Crystal  Symmetry  Case  Method  Remark  Result  measured
A15 Cr<sub>3</sub>Ge  -  -  DFT-PBEsol  -  DOS within ~0.2 eV of E<sub>F</sub> 0.746 states/eV per atom; ΔE (vs. Pm-3m phase) -291.6 meV per atom  -
MnTe (manganese monotelluride)  P6<sub>3</sub>/mmc, #194  3 GPa  DFT-PBE  -  DOS within ~0.2 eV of E<sub>F</sub> 0.803 states/eV per atom; average electron speed at the Fermi level 3.959 10⁵ m/s; DOS spin polarization near E<sub>F</sub> -21.43 %; largest on-site spin moment 3.729 μB; H − H<sub>ZB</sub> -187.9 meV per atom  MnTe (NiAs type, P63/mmc) at ambient pressure: ordered moment 5 μB (for Mn)
Pt3Hg  Pm-3m  -  DFT-PBEsol  -  DOS within ~0.2 eV of E<sub>F</sub> 0.991 states/eV per atom; average electron speed at the Fermi level 3.857 10⁵ m/s  -
FeCo<sub>2</sub>NiB<sub>4</sub>  Pm, #6  +2% biaxial strain in (010), no Poisson relaxation  DFT-PBEsol  doubtful  DOS within ~0.2 eV of E<sub>F</sub> 0.296 states/eV per atom  -
hcp elemental tantalum  -  -  DFT-PBE  -  DOS within ~0.2 eV of E<sub>F</sub> 1.287 states/eV per atom; average electron speed at the Fermi level 4.816 10⁵ m/s  -
AlTiCN  P4/mmm, #123  in the unit cell of VTiCN  PW91  -  DOS within ~0.2 eV of E<sub>F</sub> 0.058 states/eV per atom  -
Fe<sub>2</sub>RhCo  Cmmm, #65  biaxial ε<sub>∥</sub> = +1%, (100) plane  PW91  -  DOS within ~0.2 eV of E<sub>F</sub> 0.897 states/eV per atom; DOS spin polarization near E<sub>F</sub> -62.24 %; largest on-site spin moment 2.940 μB  -
MgCu<sub>4</sub>O<sub>5</sub>  R-3m, #166  -  WC  -  DOS within ~0.2 eV of E<sub>F</sub> 0.777 states/eV per atom; largest on-site spin moment 0.000 μB  -